{"compound": "4H-silicon carbide", "space_group": "#186", "system": "Ga atom occupying a Si lattice site neighboring a Ga atom occupying a Si lattice site (GaSi–GaSi), 4H polytype, charge -1, spin 1/2, on the hexagonal site of Si and the hexagonal site of Si, about Cs symmetry, nucleus: C with 4 Si at 1.87 to 1.89 Å, 2.99 Å from the atom with the most spin, mean of 2 alike", "method": "DD-PBE0 on HSE06 geometries", "isotropic ¹³C hyperfine coupling constant [MHz]": 2.30, "anisotropic ¹³C HFC A_aniso (A∥ = A_iso + 2A_aniso) [MHz]": 3.10, "local spin population from Voronoi analysis [electrons]": 0.026}
{"compound": "C", "space_group": "Fd-3m", "system": "O on C's site next to O on C's site, charge +1, spin 1/2, about Cs symmetry, nucleus: C with 4 C at 1.54 to 1.55 Å, 2.51 Å from the atom with the most spin, mean of 2 alike", "method": "DD-PBE0 on HSE06 geometries", "isotropic ¹³C hyperfine coupling constant [MHz]": 13.7, "anisotropic ¹³C HFC A_aniso (A∥ = A_iso + 2A_aniso) [MHz]": 1.38, "local spin population from Voronoi analysis [electrons]": 0.010}
{"compound": "alpha-alumina", "system": "C atom occupying an O lattice site neighboring a La atom occupying an Al lattice site (CO–LaAl), charge +1, spin 1/2, about C1 symmetry, nucleus: C with 1 O at 1.45 Å, 3 Al at 1.94 to 2.26 Å and 1 La at 2.38 Å, part of the defect and with the most spin", "method": "DD-PBE0 on HSE06 geometries", "remark": "this charge is never the stable one", "isotropic ¹³C hyperfine coupling constant [MHz]": 58.2, "anisotropic ¹³C HFC A_aniso (A∥ = A_iso + 2A_aniso) [MHz]": 63.9, "local spin population from Voronoi analysis [electrons]": 0.609}
{"compound": "2H-aluminum nitride", "system": "C atom occupying a N lattice site neighboring a Sc atom occupying an Al lattice site (CN–ScAl), charge 0, spin 1/2, about C3v symmetry, nucleus: C with 3 Al at 1.94 to 1.95 Å and 1 Sc at 2.12 Å, part of the defect and with the most spin", "method": "PBEsol on HSE06 geometries", "isotropic ¹³C hyperfine coupling constant [MHz]": 39.9, "anisotropic ¹³C HFC A_aniso (A∥ = A_iso + 2A_aniso) [MHz]": 55.3, "local spin population from Voronoi analysis [electrons]": 0.616}
{"compound": "beta-gallium oxide", "space_group": "#12", "system": "Be atom occupying a Ga lattice site neighboring a C atom occupying an O lattice site (BeGa–CO), charge 0, spin 1/2, on the Ga site with 4 O at a mean 1.84 Å and the O site with 3 Ga at a mean 1.87 Å, about C1 symmetry, nucleus: C with 1 O at 1.47 Å and 2 Ga at 1.96 to 1.99 Å, part of the defect and with the most spin", "method": "DD-PBE0 on HSE06 geometries", "remark": "this charge is never the stable one", "isotropic ¹³C hyperfine coupling constant [MHz]": 116, "anisotropic ¹³C HFC A_aniso (A∥ = A_iso + 2A_aniso) [MHz]": 70.8, "local spin population from Voronoi analysis [electrons]": 0.724}
{"compound": "hexagonal boron nitride", "system": "C atom occupying a N lattice site neighboring a C atom occupying a N lattice site (CN–CN), at the measured lattice, charge -1, spin 1/2, about C2v symmetry, nucleus: C with 3 B at 1.48 to 1.50 Å, part of the defect and with the most spin, mean of 2 alike", "method": "DD-PBE0 on HSE06 geometries", "isotropic ¹³C hyperfine coupling constant [MHz]": 14.4, "anisotropic ¹³C HFC A_aniso (A∥ = A_iso + 2A_aniso) [MHz]": 30.2, "local spin population from Voronoi analysis [electrons]": 0.334}
{"compound": "HfZrO4", "space_group": "Pc", "system": "C on O's site next to Mg on Hf's site, polar orthorhombic phase, Hf and Zr in alternate (001) planes, charge -1, spin 1/2, on the O site with 2 Hf and 1 Zr at a mean 2.11 Å, about C1 symmetry, nucleus: C with 1 O at 1.40 Å, 1 Hf at 2.21 Å, 2 Zr at 2.31 to 2.54 Å and 1 Mg at 2.33 Å, part of the defect and with the most spin", "method": "PBEsol on HSE06 geometries", "isotropic ¹³C hyperfine coupling constant [MHz]": 37.6, "anisotropic ¹³C HFC A_aniso (A∥ = A_iso + 2A_aniso) [MHz]": 52.5, "local spin population from Voronoi analysis [electrons]": 0.559}
{"compound": "monoclinic ZrO2", "space_group": "P21/c", "system": "C on O's site next to Ta on Zr's site, charge 0, spin 1/2, on the O site with 4 Zr at a mean 2.21 Å, about C1 symmetry, nucleus: C with 1 Ta at 2.04 Å and 3 Zr at 2.25 to 2.35 Å, part of the defect and with the most spin", "method": "r2SCAN on HSE06 geometries", "remark": "this charge is never the stable one; in a test radical the isotropic part was over 25% off the all-electron value", "isotropic ¹³C hyperfine coupling constant [MHz]": 80.6, "anisotropic ¹³C HFC A_aniso (A∥ = A_iso + 2A_aniso) [MHz]": 58.7}